cleavage of the Si–O bond by H3PO4 in water for the Si(OH)2F-OSi(OH)3 cluster model of SiO2, no further explicit waters, etchant at 1 mol/L, associative path
functional: ωB97M-V/SMD//B3LYP-D4
remark: this method missed its lab check
electronic energy of the reactant complex relative to the isolated reactants: -66.5 kJ/mol
electronic energy change from the separated reactants to the first transition state (forming the Si-O bond): -41.5 kJ/mol
electronic energy change from the separated reactants to the first intermediate (adduct): -42.5 kJ/mol
ΔE(TS2, H transfer) relative to separated reactants: 1.4 kJ/mol
electronic energy of the second intermediate (adduct) relative to the isolated reactants: -13.1 kJ/mol
electronic energy of TS3 (Si-O bond cleavage) relative to the separated reactants: -10.5 kJ/mol